First-principles data

| compound | space group | system | functional | remark | result |
|---|---|---|---|---|---|
| CuSbTeSe | Pnma | temperature: 300 | derived from AMSET without the carriers' screening of phonons (r2SCAN's bands fitted to HSE06's, with spin-orbit coupling), and from the phonons' Boltzmann equation (r2SCAN+rVV10) | - | peak figure of merit with holes at 600 K for the lattice scaled from 300 K 0.64 |
| ScTiN2 | P63/mmc | - | r2SCAN meta-GGA | - | magnetic moment 0.00 μB per atom |
| Cd3Zn5Br16(110) surface | C2 | - | r2SCAN meta-GGA | - | surface energy 0.15 J/m² |
| RbCuO | I4/mmm | temperature: 300 | HSE06 hybrid DFT | - | lattice thermal conductivity along c at 300 K by the Boltzmann equation in HSE06 1.51 W/(m K) |
| WC-type NbN | P-6m2 | - | r2SCAN meta-GGA | only rough, in a semimetal | ratio of the second-greatest to the greatest of the three principal plasma energies 1 |
| Mg4HfN4 | P-43m | - | r2SCAN meta-GGA | - | bulk modulus 140 GPa |
| MnPtRh2O6 | R3 | - | r2SCAN+U | - | shear modulus 78 GPa; Young's modulus 208 GPa |
| MgCu2Ge | Cmcm | - | r2SCAN meta-GGA | - | density 6.10 g/cm³; cohesive energy 3.47 eV/atom; states at Fermi level 0.275 per eV per atom |
| ThIrSb | F-43m | temperature: 900, bands: hse06, carriers: holes, doping: 19 | phonons at Γ and the response to a field (r2SCAN) | - | static permittivity, as AMSET was given it 28.1; polar phonon's effective energy 13 meV |
| DyFe4Te4 | Cmmm | - | r2SCAN meta-GGA | - | formation energy -0.29 eV per atom |
| LaThSc2Sb4(01-18) surface | R-3m | - | r2SCAN meta-GGA | - | surface energy 0.58 J/m² |
| (Se4)(SO3F)2 | C2/m | - | derived from the Bethe-Salpeter equation (on r2SCAN's bands) and from G0W0 with the Bethe-Salpeter equation (from r2SCAN) | - | ratio of the singlet-triplet splitting to the singlet's energy 42 % |
| MnTiO4 | Cmmm | element: Mn | PBEsol+U+V | - | mean U by linear response 7.81 eV; mean V to the ligands by linear response 1.45 eV; d share of the valence-band top by PBEsol+U+V 1 % |
| ZnSc8Hf6N15 | C2/m | - | r2SCAN meta-GGA | - | density 8.29 g/cm³; energy above competing phases 36 meV/atom; cohesive energy 6.79 eV/atom; states at Fermi level 0.18 per eV per atom |
| Ge3W2O12 | R-3c | (01-15) surface | r2SCAN meta-GGA | - | surface energy 0.80 J/m² |
| TaReB4 | P-6m2 | - | r2SCAN meta-GGA | - | density 11.76 g/cm³; energy above competing phases 182 meV/atom; cohesive energy 7.13 eV/atom; states at Fermi level 0.19 per eV per atom |